When KSiHS (C2/m, monoclinic) is calculated with r²SCAN+rVV10, the ΔE_f is -0.76 eV atom⁻¹. When La3InI3 (Pm-3m, cubic) is calculated with r²SCAN+rVV10, the ΔE_f is -1.27 eV atom⁻¹.